Computed values

## Ca4TeSBr2 (P2/m)
PET-OMat-S (machine-learned potential) results
formation energy: -1.6 eV/atom

## Ti6Ru2ZnCd3 (I4mm)
PBEsol results
density of states within about 0.4 eV of the Fermi level: 0.880 states/eV per atom
shear modulus (Hill average): 52.40 GPa
Young's modulus (Hill average): 139.3 GPa
highest zone-centre vibration of the computed cell: 295.5 cm⁻¹
energy of mixing from Ti3RuZn2 and Ti3RuCd2 in the P4/mmm structure: 16.68 meV/atom
Poisson's ratio (Hill average): 0.329

## Sr3Ti2ZrO9 (P-3m1)
CAM-B3LYP results
remark: without LO-TO splitting
highest zone-center phonon: 873 cm-1

## GaGeSbSe4 (R3m)
rVV10 results
calculated band gap: 0.0 eV

## BaPdH2 (R-3m)
PBEsol on HSE06 bands + spin-orbit coupling results
electron mobility at 300 K (mean over directions): 59.05 cm²/(V s)
electron mobility at 300 K (in the basal plane): 74.80 cm²/(V s)
electron mobility at 300 K (along c): 27.53 cm²/(V s)

## Mg2STe (P3m1)
BEEF-vdW results
volume: 29 Å³/atom

## Tl2H2TeSe (P-1)
SevenNet-l3i5+D3(BJ) (machine-learned potential) results
bulk modulus: 12 GPa

## beta-beryllia, +1.2% biaxial strain in the (001) plane
r2SCAN results
lattice constant a: 4.667 Å
lattice constant c: 2.672 Å
density: 2.854 g/cm³
mean distance to the nearest neighbour: 1.619 Å
shortest distance from O to its first shell of neighbours: 1.619 Å
longest distance from O to its first shell of neighbours: 1.688 Å
experimental value: unstrained BeO (rutile, P42/mnm): density 2.69 g/cm³ (high-temperature form, above about 2050 C); unstrained BeO (β, P42/mnm): a = 4.75, c = 2.74 Å